DFT results

formula & space group & case & functional & remark & result \\
\hline
bare Rh(111) & - & Cl atom (in Cl3Ti; bonded to Ti) of the adsorbed product of the step TiCl4 → TiCl3* + Cl*, coverage 1.01 per nm² & r²SCAN on r²SCAN+rVV10 geometries & the product may have lower forms & Bader charge on Cl in the ground state -0.58 e; QTAIM charge of Cl in the presence of the core hole, including the hole's charge 0.03 e; Bader electrons gained by the adsorbate upon core-hole creation (overestimates the charge transfer) 0.69 \\
a-Al2O3 functionalized with OH at 7.2 groups/nm² & - & Cl atom (bonded to Ta; accepting an H bond from O; one of 4 alike) of intact adsorbed TaCl5, adsorbed at a surface density of 0.90 × 10¹⁴ per cm² & r²SCAN on r²SCAN+rVV10 geometries & one small patch, and a learned potential made the glass; the surface is metastable, as it has a lower form; a bond of the surface opens & Bader charge on Cl in the ground state -0.65 e; QTAIM charge of Cl in the presence of the core hole, including the hole's charge 0.04 e; Bader electrons gained by the adsorbate upon core-hole creation (overestimates the charge transfer) 0.13; spread of initial-state Cl 2p3/2 binding-energy shifts over like sites (maximum minus minimum) 0.33 eV \\
a-InGaZnO4 functionalized with OH at 6.9 groups/nm² & - & Cl atom (bonded to Zn of the surface; accepting an H bond from O) of reacted GaCl3 (split into Cl2Ga (on O) and Cl (on Zn)), adsorbed at a surface density of 0.86 × 10¹⁴ per cm² & r²SCAN on r²SCAN+rVV10 geometries & one small patch, and a learned potential made the glass; the surface is metastable, as it has a lower form; other products may be lower & Bader charge on Cl in the ground state -0.67 e; QTAIM charge of Cl in the presence of the core hole, including the hole's charge 0.04 e; Bader electrons gained by the adsorbate upon core-hole creation (overestimates the charge transfer) 0.25 \\
Ta & Im-3m & Cl trapped at a vacancy, Cl next to 5 Ta & r²SCAN & - & Bader charge on Cl -0.97 e; Bader atomic volume of chlorine 17.1 Å^3 \\